Simulation summary

Li4RhCuSn2 in P-4m2, No. 115
functional: DFT-r2SCAN
Li–Sn nearest-neighbor distance: 2.69 angstrom
Rh–Sn nearest-neighbor distance: 2.69 angstrom
Li–Cu nearest-neighbor distance: 2.70 angstrom
nearest-neighbour Li–Li distance: 2.70 angstrom

CaAl2O(BO3)2 in R-3c, No. 167
functional: DFT-r2SCAN
B–O nearest-neighbor distance: 1.37 angstrom
Al–O nearest-neighbor distance: 1.68 angstrom
Ca–O nearest-neighbor distance: 2.38 angstrom

Ca4Au2Bi5 in P2/m
functional: r2SCAN+rVV10
nearest-neighbour Au–Au distance: 2.78 angstrom
Au–Bi nearest-neighbor distance: 2.96 angstrom
Ca–Au nearest-neighbor distance: 3.05 angstrom
nearest-neighbour Bi–Bi distance: 3.32 angstrom

Ba2YWO6 in R-3m, No. 166
functional: r2SCAN+U
W–O nearest-neighbor distance: 1.98 angstrom
Y–O nearest-neighbor distance: 2.23 angstrom
Ba–O nearest-neighbor distance: 2.95 angstrom